Q: What does PBEsol on r2SCAN+rVV10 geometries give for a P4mm BaTiO3(001) slab between two SrO-terminated SrRuO3(001) electrodes held at the same potential (thickness 13 cation planes, terminated by TiO2, SrRuO3 in the cubic perovskite structure strained to match the ferroelectric, abrupt junctions, single-domain state) (remark: the same calculation in r2SCAN+rVV10 missed its lab check; a band edge may be pinned at the Fermi level; includes any change in the interface's bonding)?
A: The ΔΦ_B for electrons (P away from electrode − P toward electrode) is 0.49 eV.

Task: estimate the B2GP-PLYP-D3(BJ)//ωB97X-D3(BJ) result for the gas-phase dissociation AlMe(vinyl) → Al(vinyl) + CH3 (remark: not checked against measurements).
Answer: ΔE_diss(0 K) 1.84 eV